Simulation summary

r2SCAN gives V substituting for Ti (site 1 of 4) in Ti6CN5 (P2/m) (16.7% V) a density of states within about 0.4 eV of the Fermi level of 0.413 states/eV per atom.
PBEsol predicts that Si4Ge3C (P-43m) has a density of states within about 0.4 eV of the Fermi level of 0.112 states/eV per atom.
LDA gives a C-on-N substitution in delta′-dititanium nitride (1-in-10 replacement) a density of states within about 0.4 eV of the Fermi level of 0.506 states/eV per atom.
PBE gives NbSiC2 (P3m1) a density of states within about 0.4 eV of the Fermi level of 0.369 states/eV per atom.
r2SCAN predicts that Zr substituting for Sc in B2 ScRu (Pm-3m) (12.5% Zr) (remark: doubtful) has a density of states within about 0.4 eV of the Fermi level of 0.717 states/eV per atom.
PBE predicts that a Ga-on-Si substitution (next to 3 Si and 1 Sn) in ordered Si0.5Ge0.25Sn0.25 (P3m1) (dopant: Ga, 12.5%) has a density of states within about 0.4 eV of the Fermi level of 0.142 states/eV per atom.
r2SCAN+rVV10 gives Au2Pt3Ag (C2) a density of states within about 0.4 eV of the Fermi level of 0.706 states/eV per atom.
PBEsol predicts that Ag3Sb (Pmm2) has a density of states within about 0.4 eV of the Fermi level of 0.284 states/eV per atom.